DFT-PBEsol gives the (1 0 0) surface plane of Sr-Hf-Pt compound SrHfPt (P4/nmm) (t_film = 9.3 Å) a calculated band gap of 0.00 eV.

MACE-MPA-0 (machine-learned potential) predicts that Ba2SrFeSn2O9 (P3m1) has a bulk modulus of 123 GPa.

DFT-HSE06 gives Cd7MgSe4Te4 (Cm) (near configuration) a shortest distance between the two Mg atoms of 4.236 Å.

DFT-HSE06 gives a (11-20) film of Y-Pd-Cu-Zn compound Y4PdCu2Zn (~7 Å thick ({110} of the parent cubic lattice), outermost Cu replaced by Ag) a work function of 3.40 eV.

DFT-HSE06 gives a neutral indium vacancy defect in Al2BInN4 (P-42m) (32-atom simulation cell) a mean outward shift of the defect site's first shell of neighbours of -0.009 Å and a largest shift of a host atom of 0.094 Å.

DFT-r2SCAN predicts that a neutral O interstitial in InAl5N5P (P3m1) (48-atom cell, from the pure elements) has a formation energy of -2.13 eV.

DFT-PBEsol predicts that a neutral cadmium vacancy defect (next to 3 S and 1 Se) in Cd3Mg3S5Se (Pm) (24-atom simulation cell) (remark: doubtful: the moment doesn't fit the electron count, so bands are partly filled on this k-mesh) has a calculated widest gap near the Fermi level of 1.774 eV and a calculated gap between filled and empty levels of 0.000 eV.

DFT-r2SCAN predicts that a bismuth substitutional on copper in copper chromium selenide CuCr2Se4 (I4_1/amd) (on 1 of 4 sublattice sites) has a density of states within about 0.4 eV of the Fermi level of 0.259 states/eV per atom, a spin polarisation near the Fermi level of 57.93 %, a net spin moment of the cell of 22.08 μB and a largest spin moment on one atom of 3.095 μB.

N12 gives a neutral interstitial lithium atom in ordered InP0.875As0.125 (Pmmm) (vs. pure elements, 32 atoms/cell) (remark: doubtful: it includes the strain energy of another functional's geometry) a formation energy of -0.86 eV.

r²SCAN+SOC gives a neutral Al-on-Pt antisite in YPt2Al (R-3m) (32-atom cell) a density of states within about 0.4 eV of the Fermi level of 0.442 states/eV per atom.

DFT-r2SCAN gives a tantalum substitutional on tungsten in scandium tungsten fluoride ScWF6 (Fm-3m) (on 1 of 4 sublattice sites) (remark: doubtful: a missing or small moment may come from starting with too little spin, or none) a density of states within about 0.4 eV of the Fermi level of 0.912 states/eV per atom.

DFT-PBEsol predicts that a nickel substitutional on cobalt (site 3 of 3) in Ti-Co-Sn compound Ti2Co3Sn2 (R3m) (on 1 of 12 sublattice sites) has a substitution energy of 0.01 eV.

PET-OMat-S (machine-learned potential) gives the (0 1 0) surface plane of lanthanum gold germanide LaAu3Ge (Cm) (t_film = 6.5 Å) a surface energy of 0.77 J/m².

DFT-r2SCAN predicts that the (0 0 1) surface plane of protactinium chloride PaCl4 (I4_1/amd) (t_film = 9.4 Å) (remark: doubtful: it includes the strain energy of another functional's geometry) has a surface energy of 0.19 J/m².

DFT-PBEsol gives the calcium copper selenide Ca4CuSe5 (Immm) a density of states within about 0.4 eV of the Fermi level of 0.413 states/eV per atom.

SOGGA gives a germanium substitutional on antimony (site 1 of 2) in In6NPSb4 (Pmm2) (on 1 of 8 sublattice sites) a density of states within about 0.4 eV of the Fermi level of 0.204 states/eV per atom.